HSE06 gives the Mn_Ga–B_Ga complex in wurtzite gallium nitride (No. 186) (charge +1, spin 3/2, about C1 symmetry, nucleus: N with 1 Mn at 1.88 Å and 3 Ga at 2.00 to 2.01 Å, 1.88 Å from the atom with the most spin) a PAW-sphere p spin population of the atom of -0.092 electrons. rev-vdW-DF2 gives the saddle point for N diffusing into ferromagnetic Ni(111) (4.2 nitrogen atoms per square nanometre adsorbed (2 per cell), the most weakly bound one between its most stable site up to 2.15 Å deep and its most stable site 2.15 to 4.3 Å deep, the others staying on the surface) a maximum displacement of a substrate atom due to all N atoms in the supercell of 0.28 angstrom and a total host strain energy E_strain from all N atoms in the cell of 1.30 eV.